Calculated properties

We ran scalar-relativistic LDA on an isolated neutral Si–Cr atom pair (lowest state found, E(AB) − E(A) − E(B)) (remark: not checked against measurements) and found that its two-body interaction energy at 0.45 Å separation is 950.2 eV, its two-body interaction energy at 0.5 Å separation is 703.5 eV, its two-body interaction energy at 0.6 Å separation is 413.7 eV, its two-body interaction energy at 0.7 Å separation is 261.8 eV, its two-body interaction energy at 0.8 Å separation is 165.4 eV and its two-body interaction energy at 0.9 Å separation is 100.3 eV.
We ran r²SCAN on an O atom (bonded to 1 In, 1 Ga and 2 Zn; 3.74 Å from the defect) at an O vacancy holding one H (charge +1; as H on metal; the missing O was bonded to 1 In, 2 Ga and 1 Zn; nearest metals Ga at 1.8 Å, Zn at 1.9 Å, In at 2.6 Å, Ga at 2.9 Å and Ga at 3.3 Å) in amorphous oxide with a metal composition of In:Ga:Zn = 1:3:6 (remark: such values missed their lab check; a learned potential made the glass; includes a lasting rearrangement of the glass) and found that its ¹⁷O quadrupolar coupling constant C_Q is 3.46 MHz and its η (EFG) is 0.56.
When an In atom (bonded to 5 O at 2.03 to 2.34 Å) in amorphous oxide with a metal composition of In:Ga:Zn = 2:1:1 (defect-free, melt-quenched sample 6) is calculated with LAK on r2SCAN geometries (remark: such values missed their lab check, which had only other elements; a learned potential made the glass), the ¹¹⁵In quadrupole coupling C_Q (eQV_zz/h) is -337 MHz.
When gaseous MoO2Cl2(SMe2)⁺ (doublet, rearranged, cation of: dichloro(dimethyl sulfide)dioxomolybdenum) is calculated with ωB97X-D3(BJ), the Hirshfeld charge on Mo is 0.86 e, the minimum Hirshfeld atomic charge q(O) is -0.27 e, the max. Hirshfeld charge on one O atom is -0.24 e, the minimum Hirshfeld atomic charge q(Cl) is -0.12 e, the max. Hirshfeld charge on one Cl atom is -0.07 e and the Mo Hirshfeld spin population is 0.80.
We ran rev-vdW-DF2//r2SCAN+rVV10 on the reaction Si2H6(g) → SiH3* + SiH3* (dissociative adsorption) at two neighbouring atoms of a step's edge (bare C and bare C) on otherwise H-passivated 4H-SiC(0001) surface with bilayer-high steps (surface cell area 2.62 nm²) (remark: not checked against measurements) and found that its reaction energy with the separated reactants as the zero of energy, to the product is -3.52 eV.
When HCl* → Cl* + H* on Cl-precovered Ir(111) (6.8 Cl atoms/nm²) (1.03 nm² surface supercell) is calculated with harmonic transition-state theory on rev-vdW-DF2 (remark: this method missed its lab check on clean surfaces' barriers), the base-10 logarithm of the per-site reverse rate constant in s⁻¹ at 300 °C and unit coverages is 5.8.
We ran GGA-PBEsol on In-Nb co-doped m-HfO2 (P21/c), 6.25 cat% In and 6.25 cat% Nb (stress-free, Hf28In2Nb2O64 SQS supercell, one configuration) (remark: not checked against measurements) and found that its total energy difference with respect to the polar Pca2_1 polymorph is -52.3 meV per formula unit.
When the aqueous cleavage of the Si-Si bond of SiH2(OH)-SiH2CH3 (a cluster model of carbon-doped silicon) by water (adduct-free direct route in pure H₂O, 3 explicit waters in addition to the reactants) is calculated with LC-ωPBE-D3(BJ)/SMD//B3LYP-D4 (remark: this method missed its lab check; the change with temperature is unreliable), the common logarithm of the transition-state theory (TST) rate per bond per second in pure water at 80 °C is -10.0 and the common logarithm of the transition-state theory (TST) rate per bond per second in pure water at 160 °C is -7.2.
When a Ga atom (bonded to 4 O at 1.80 to 1.84 Å) in Ga2O3 in the amorphous phase (defect-free, melt-quenched sample 1) is calculated with r²SCAN (remark: such values missed their lab check; a learned potential made the glass; the sign means little, as η is near 1), the NQCC C_Q for Ga-71 is -6.1 MHz and the η (EFG) is 1.
When interstitial Na in C [Fd-3m] (charge +1, no free-carrier scattering, 1e20 defects/cm³) is calculated with r2SCAN + T-matrix and Boltzmann transport (remark: this method missed its lab check on dopants that give free carriers), the lattice thermal conductivity at 300 K with a boundary scattering length of 20 nm is 54.3 W/m·K, the lattice thermal conductivity at 300 K with a boundary scattering length of 100 nm is 124 W/m·K and the lattice thermal conductivity at 300 K with a boundary scattering length of 1000 nm is 238 W/m·K.
When Ta in place of one Si atom in the top plane of the Si-terminated TaSi2(10-12) surface is calculated with rev-vdW-DF2 (remark: this method missed its lab check on pure metals), the substitution energy E_sub (Ta on the Si site, elemental solid reference states) is 2.19 eV and the segregation energy ΔE_seg referenced to a like site 4.2 Å beneath the surface (negative values favour this site) is 0.38 eV.
When an O vacancy in amorphous In-Ga-Zn oxide (In:Ga:Zn = 3:1:2) (168-atom sample no. 1, Fermi level at the conduction band minimum, against ½O2) is calculated with HSE (remark: a learned potential made the glass; not checked against measurements), the site-minimum formation energy, charge 0 is 2.45 eV.
We ran r2SCAN+rVV10 on H2 adsorbed on a freestanding MoS2 monolayer with one S vacancy per 16 top-layer S sites (intact molecule, surface coverage 0.72 nm^-2) (remark: at best metastable, as a reacted form is lower in r2SCAN+rVV10) and found that its surface deformation energy is 0.00 eV, its distortion energy of the adsorbate, E_dist,ads is 0.00 eV, its interaction energy between the distorted adsorbate and distorted surface is -0.03 eV, its adsorption energy contribution from nonlocal vdW correlation is -0.03 eV, its change in zero-point vibrational energy on adsorption is 0.02 eV and its highest adsorbate harmonic frequency is 4404 cm-1.
We ran GGA-PBEsol on the band of the antisymmetric C-H stretch of CH3 bonded to Si (18 modes per cell) on Si(111) with each topmost Si atom capped by a single CH3 group (1.2 nm² supercell) and found that its average length of the stretching bonds is 1.103 Å.
We ran HSE06-D3//r2SCAN+rVV10 on HfBr4 adsorbed on hydroxylated anatase TiO2(001), with 4.7 terminal OH per nm² (coverage 0.78 per nm², intact) (remark: not checked against measurements; distant slab atoms move, so it may depend on the cell's size; the real surface's reconstruction is left out) and found that its binding energy to the surface (negative if bound) is -2.05 eV.
When MoCl5 adsorbed on a full inhibitor layer of butanal (bound by butanal → C4H7O* + ½ H2; 3.8 per nm²) on bare Ru(0001) (1.57 nm² cell) is calculated with transition-state theory on r2SCAN+rVV10 (remark: not checked against measurements; it binds more strongly between the inhibitors; the adsorbed precursor is ionized, so this holds only at about one per cell; with estimated vibrations), the activation energy for molecular desorption from the Arrhenius equation at 400 °C is 1.32 eV, the log10(ν_des / s⁻¹) for desorption of the intact molecule at 400 °C is 16.8, the base-10 logarithm of the rate constant for desorption of the intact molecule in s⁻¹ at 250 °C is 4.1, the base-10 logarithm of the rate constant for desorption of the intact molecule in s⁻¹ at 400 °C is 7.0 and the base-10 logarithm of the rate constant for desorption of the intact molecule in s⁻¹ at 550 °C is 8.7.